DFT results

elemental silicon (Si), copper–zinc defect pair (Cu$_{\mathrm{i}}$–Zn$_{\mathrm{Si}}$), charge +1, spin 1, about C3v symmetry, nucleus: Cu with 1 Zn at 2.34 Å and 6 Si at 2.55 to 2.58 Å, part of the defect, 2.58 Å from the atom with the most spin by hybrid DFT (HSE06) (remark: the ground state is unsure; probably depends on the cell's size) => net spin on the atom (in its Voronoi cell) 0.091 electrons, net s spin on the atom (in its PAW sphere) -0.005 electrons, net p spin on the atom (in its PAW sphere) 0.005 electrons, net d spin on the atom (in its PAW sphere) 0.079 electrons